Simulation summary

* Ag3BO3 in R32: HSE calculated band gap 0.00 eV
* As2K2Ni in Cmcm: GGA-PBE density 3.62 g/cm3, E_coh 2.75 eV/atom, Fermi-level density of states 0.78 per eV per atom
* CHfTi8 in R3m: r²SCAN mean atomic volume 16.7 Å³/atom
* CsTaAs2 in I-42d: r²SCAN+rVV10 net magnetic moment μ 0.00 μB per atom
* Pa3Au in Cccm, no spin: r²SCAN mean atomic volume 23.6 Å³/atom
* defect chalcopyrite HgIn2Se4: r²SCAN ΔE_f -0.60 eV/atom
* Bi2ClS in R-3m: r²SCAN+rVV10 net magnetic moment μ 0.00 μB per atom
* NOSbTh2 in Cmme: HSE calculated minimum direct band gap 0.99 eV, density 9.74 g/cm3; vs observed: NOSbTh2 ((Na0.25Bi0.75)2O2Cl type, I4/mmm): density = 9.76 g/cm³ (oxygen saturated, X-ray density)